Simulation summary

Zn2SnO4 (P4122) doped with Ce on 6.25% of the Sn sites (7.7×10²⁰ cm⁻³), periodic array of neutral dopants, at the undoped r2SCAN lattice, site symmetry 2 by r2SCAN (remark: not checked against measurements) → mean radius R1 of the first coordination shell of Ce 2.238 Å, shortest bond length around Ce 2.154 Å, maximum nearest-neighbor (NN) distance d_max of Ce 2.315 Å, displacement Δr of Ce relative to the host lattice site 0.14 Å, average nearest-neighbor distance of the replaced atom in the undoped crystal 2.076 Å